* 2nd TS of In-P scission in InP wet etching (etchant H<sub>2</sub>SO<sub>4</sub>, water solvent, cluster model In(OH)<sub>2</sub>(H<sub>2</sub>O)-PH<sub>2</sub>), 3 further explicit waters, etchant at 1 mol/L, its parts already together, a path on which the metal first binds the new group; at this point: In-O forms: B3LYP-D4/C-PCM length of the In–P bond to the leaving group 2.570 angstrom, imag. freq. (abs. value) 42 cm⁻¹, length of the forming In–O bond 3.330 angstrom, ∠(forming bond, bond to LG) 58 degrees
* the first intermediate in the aqueous oxidation of the In-P bond of In(OH)2(H2O)-PH2 (a cluster model of InP) by Br2, 3 further explicit waters, etchant at 1 mol/L, multistep oxidation; at this point: with the bond whole and no new group other than water on the metal after the oxidant has split: B3LYP-D4/C-PCM length of the In–P bond to the leaving group 2.912 angstrom
* 2nd TS of In-P scission in InP wet etching (etchant HBr, water solvent, cluster model In(OH)<sub>2</sub>(H<sub>2</sub>O)-PH<sub>2</sub>), 3 further explicit waters, etchant at 1 mol/L, its parts already together, a path on which the metal first binds the new group; at this point: 3 H transfers: B3LYP-D4/C-PCM length of the In–P bond to the leaving group 2.537 angstrom, imag. freq. (abs. value) 1128 cm⁻¹
* second transition state (TS2) on the pathway in which OH⁻ attacks In(OH)<sub>2</sub>(H<sub>2</sub>O)-PH<sub>2</sub> (a cluster representing InP) in water and breaks its In–P bond, 4 further explicit waters, etchant at 1 mol/L, hydrolysis; at this point: H transfer: B3LYP-D4/C-PCM length of the In–P bond to the leaving group 4.264 angstrom, imag. freq. (abs. value) 1193 cm⁻¹